With HSE06 ΔSCF on r2SCAN+rVV10 geometries, we obtain for a C atom (in C10H23MoN3; bonded to N and 3 C; one of 2 alike) of the adsorbed product of the step O-Mo(NtBu)2(NMe2)* + O → O-Mo(NtBu)2(NMeCH2)* + OH (earlier: Mo(NtBu)2(NMe2)2 binds at O-H and loses NMe2 as HNMe2) on α-cristobalite SiO2(101) surface with 4.9 single silanol groups per nm² (areal coverage of 0.61 per square nanometer) (remark: not checked against measurements; the product may have lower forms) a core-level C 1s binding-energy shift (relative to C bonded to N and 3 C in gaseous Mo(NtBu)2(NMe2)2) of 0.13 eV.